Q: What does r²SCAN+D3(BJ) give for In3GaTeSe2S (space group Cm) (Cm order with 0% unlike pairs)?
A: The V/N is 29.6 Å3/atom.

Q: What does PBEsol give for Zn2GaMg (space group Pmma)?
A: The ΔE_f is -0.05 eV/atom.